tetragonal OSb2Sr4 (space group I4mm, #107)
functional: PBEsol+D3
remark: doubtful; without LO-TO splitting
highest zone-center phonon frequency: 332 cm⁻¹